Simulation summary

Compound, Symmetry, System, Theory, Calculated band gap [eV]
NiRhYB2C(100) slab, I-4m2, t_film = 3.6 Å, TM, 0.00
ZrY2P3(100) slab, I4/mmm, t_film = 3.9 Å, HSEsol+SOC, 0.00
Ta3W5, P4/mmm, "(110) surface, 11.3 Å film", HISS, 0.00
NbW2TiO8(010) slab, Imm2, t_film = 6.9 Å, r2SCAN meta-GGA, 0.00
Ge4Te3Se, R-3m, -, HSE06 hybrid DFT, 0.28
Ga2Au2MgSr(10-10) slab, P-3m1, t_film = 15.4 Å, r2SCAN+SOC, 0.00
Zn2AuLaGe, I4mm, -, TM, 0.00
KRh2P2, I4/mmm, "(101) surface, 11.1 Å film", vdW-DF3-opt1, 0.00
RhSrBaGe(11-20) slab, R3m, t_film = 4.3 Å, DFT (PBEsol), 0.00
Zn4NiCo11C2, I4mm, -, DFT (PBEsol), 0.00
Ta3W2C5, Immm, -, HSE06 hybrid DFT, 0.00
Ga4Rh5Mo(101) slab, P4/mmm, t_film = 11.3 Å, HSE06 hybrid DFT, 0.00
La12AsPS10, C2/m, -, DFT (PBEsol), 0.00
Al2PdLa2(110) slab, C2/m, t_film = 8.4 Å, HSE06 hybrid DFT, 0.00
InAg4Au(11-20) slab, P3m1, t_film = 4.4 Å, HSE06 hybrid DFT, 0.00
Ti6NO2(11-20) slab, P-31m, t_film = 5.1 Å, r2SCAN meta-GGA, 0.00
Sc4TiN5, I4/mmm, "(110) surface, 4.4 Å film", optB88-vdW, 0.00
Ru5Y6Mg(001) slab, Immm, t_film = 21.6 Å, r2SCAN meta-GGA, 0.00
ZnLiKTe2, I-4m2, -, HSE06 hybrid DFT, 2.36
AlAg5La6, Cmmm, -, r2SCAN meta-GGA, 0.00
YSeF, P63/mmc, -, HISS, 3.12
VAgF6(100) slab, C2/m, t_film = 11.8 Å, HSEsol+SOC, 2.08
GeSi2, Pmna, -, sX-LDA, 0.53
Rh2YB2C, -, "(100)-oriented film, ≈8-Å-thick layer", DFT (PBEsol), 0.00